{"compound": "Ba3CaSbTe2Cl", "space_group": "Immm", "method": "GGA-PBEsol", "remark": "doubtful: the cell and its end members may not have kept one structure", "formation energy referenced to the I4/mmm phases of Ba4SbTe2Cl and Ca4SbTe2Cl [meV atom⁻¹]": 36.46}